DFT results

r2SCAN+rVV10 gives the single-layer WSSe (S side down)/Ag(110) interface a shift of the vacuum level caused by the 2D overlayer of -0.517 eV.

r2SCAN predicts that LaIr3AuB (P6/mmm) has a zz component of the Ir electric-field-gradient tensor in its principal axis system of -24.2 ×10²¹ V/m², a η of the EFG at Ir of 0.72, a magnitude of e²qQ/h at the Ir site of 477 MHz, a highest zero-field quadrupole resonance frequency of the Ir nuclei of 258 MHz, a zz component of the Au electric-field-gradient tensor in its principal axis system of -25.1 ×10²¹ V/m² and a η of the EFG at Au of 0.00.

r2SCAN+U gives CaCuRhO4 (C2/c) a Ca 3d projected DOS at the Fermi level (states/eV per Ca atom) of 0.005, a Cu 3d projected DOS at the Fermi level (states/eV per Cu atom) of 0.005, a Rh 4d projected DOS at the Fermi level (states/eV per Rh atom) of 0.21 and an O 2p projected DOS at the Fermi level (states/eV per O atom) of 0.038.

HSE06+SOC predicts that the junction between In0.5Al0.0625Ga0.4375P and In0.5Al0.4375Ga0.0625P on a (110) GaAs substrate has a CBM of In0.5Al0.4375Ga0.0625P relative to In0.5Al0.0625Ga0.4375P of 0.037 eV and a theoretical E_g(In0.5Al0.4375Ga0.0625P) of 2.238 eV.

r2SCAN predicts that ScAlN2 (Pmc2_1) has a refractive index for light polarized along the a axis of 2.320, a refractive index n_b (E ∥ b) of 2.283 and a n (E ∥ c) of 2.363.

r2SCAN+SOC predicts that Rb2Mo(IO3)6 (R-3) has a μ_orb of Mo (spins ∥ c) of -0.066 Bohr magnetons and an orbital moment μ_L of Mo for spins parallel to the a axis of -0.110 Bohr magnetons.

r2SCAN predicts that Y5Ni2As (I4/mcm) has a number of electrons outside the atoms per formula unit of 0.14.

r2SCAN+U gives the random-alloy phase of Ti0.5Fe1.5O3 (R-3c) a net magnetic spin moment μ_spin of 0.00 μB/atom.

r2SCAN+rVV10 with HSE06 band edges predicts that Pnma Bi2S3(100) on Fm-3m CeO2(110) has a CBM of Bi2S3 relative to CeO2 of -0.73 eV.

r2SCAN+rVV10 with HSE06 band edges predicts that a Hg interstitial (Hg_i) in HgZnTe2 (P-4m2) (remark: further charges may be stable) has a (2+/0) charge transition level above the VBM of 0.72 eV and a (2+/0) charge transition level below the CBM of 0.25 eV.

r2SCAN gives recoil-free γ-ray resonance absorption by gold-197 in Pd8Au (I4/mmm) a quadrupole splitting (QS) at the Au site of 0.03 mm/s, a zz component of the Au electric-field-gradient tensor in its principal axis system of 0.29 ×10²¹ V/m² and a η of the EFG at Au of 0.00.

r2SCAN+SOC gives MgFeRh2C (P4/mmm) a magnetic anisotropy constant K of 0.88 MJ/m³ and a MAE of 0.35 meV per magnetic atom.